mBEEF gives Ba2SnTeS6 in Pmn21 (remark: doubtful: it includes the strain energy of another functional's geometry) an energy of mixing from BaTeS3 and BaSnS3 in the Pnma structure of 43.10 meV/atom.